WC gives HfPb2S6Zr [Pmc21, no. 26] (remark: doubtful: it includes the strain energy of another functional's geometry) an energy relative to the composition-weighted average of PbZrS3 and PbHfS3 in their Pnma forms of 0.240 meV/atom.